Computed values

## the second transition state in the aqueous oxidation of the Ga-As bond of Ga(OH)2(H2O)-AsH2 (a cluster model of GaAs) by H2O2, 2 further explicit waters, etchant at 1 mol/L, multistep oxidation; at this point: Ga-O forms and Ga-As breaks
B3LYP-D4/C-PCM results
Ga-As distance (bond to the leaving group): 2.565 Å
magnitude of the imaginary frequency: 80 cm-1
Ga-O distance (forming bond): 2.840 Å
angle between the forming bond and the bond to the leaving group: 175 degrees

## second transition state (TS2) in the mechanism by which H3PO4 cleaves the Ga–As bond of Ga(OH)2(H2O)-AsH2 (a cluster representing GaAs) in water, 1 further explicit water, etchant at 1 mol/L, a path on which the metal first binds the new group; at this point: 2 H transfers
B3LYP-D4/C-PCM results
Ga-As distance (bond to the leaving group): 2.439 Å
magnitude of the imaginary frequency: 1073 cm-1